Compound & Space group & System & Functional & Remark & Result \\
\hline
Hf2SSe2Te & Pm & - & LDA & doubtful: it includes the strain energy of another functional's geometry & ΔEf -1.27 eV/atom \\
Hf2SnS3Se3 & Cm & sheet, layer count 2 & PBE & doubtful & electron affinity χ 5.65 eV \\
GeSi5(11-20) surface & P3m1 & hydrogen-terminated film, 7.7 Å thick & SCAN & - & E_vac − E_VBM 4.91 eV \\
NbWS3Te & P3m1 & gallium substituting for niobium, 1/4 substitution & PBE+D3(BJ) & - & near-Fermi-level density of states (DOS, window half-width ≈ 0.4 eV) 0.272 states/eV per atom \\